We ran rVV10 on Mn8Te3Se5 (space group Cm) (remark: not the ground state) and found that its net magnetic moment μ is 1.41 μB per atom. When Au3AsS4 (space group I-42m) is calculated with LAK, the electronic density of states near the Fermi level (within about 0.2 eV) is 0.076 states/eV per atom. When Sc5AgSe8 (space group I-4) is calculated with BEEF-vdW, the volume per atom is 24.3 A^3/atom. When ScYSe (space group P4/nmm) ((001) plane strained biaxially by +0.8%) is calculated with GGA-PBEsol, the volume per atom is 21.3 A^3/atom. We ran mTASK on Xe (xenon) (space group Fm-3m) (P = 4 GPa) and found that its electron effective mass m* is 0.46 m₀. When Ni$_2$Pd$_2$Ti$_3$P$_4$ (space group Pm) is calculated with r²SCAN, the volume per atom is 14.2 A^3/atom. When PbZnS2 (space group I-42d) is calculated with r2SCANh, the calculated min. direct gap is 2.280 eV. We ran PET-OMat-S (machine-learned potential) on AgSr$_2$LiP$_2$ (space group Amm2) and found that its volume per atom is 23.1 A^3/atom. When 4Hb-tantalum diselenide is calculated with r²SCAN, the electronic density of states near the Fermi level (within about 0.4 eV) is 0.532 states/eV per atom. When PbFe$_5$ (space group P4/mmm) (FM spin arrangement) is calculated with HSE, the calculated electronic band gap is 0.00 eV. We ran r²SCAN on Ni$_4$RuCo$_3$Si$_4$ (space group Cm) and found that its net magnetic moment μ is 0.34 μB per atom. When TaRh2 (space group Cmcm) is calculated with PET-OMat-S (machine-learned potential), the heat of formation is -0.54 eV/atom. We ran BLYP+D3(BJ) on Mg2SnTe4 (space group I-42m) and found that its calculated electronic band gap is 0.36 eV. When PbAlAg$_2$La (space group I4$_1$/amd) is calculated with r²SCAN (remark: doubtful), the relative energy vs. P4/mmm ordering is -23.49 meV/atom. We ran r2SCAN+D3(BJ) on C5H12Cl2N4OZn (space group P-1) (at 1.5 GPa) and found that its softest optical mode frequency at q = 0 (negative if unstable) is 41.40 1/cm. We ran vdW-DF-cx on TiRhAgAl (space group I-4m2) (on the lattice of TiCoAgAl) and found that its electronic density of states near the Fermi level (within about 0.2 eV) is 0.814 states/eV per atom and its ⟨v$_F$⟩ is 2.623 10⁵ m/s.